Computed values

The (010) surface of Cs2Al2P2S in C2/m (7.9 Å film) was studied in r2SCAN, where its electron affinity (EA) equals 1.9 eV. a (010)-oriented Ag2HgGeS3Te surface in Cm (film 4.0 angstroms in thickness) was studied in HISS, where its electron affinity (EA) equals 3.7 eV.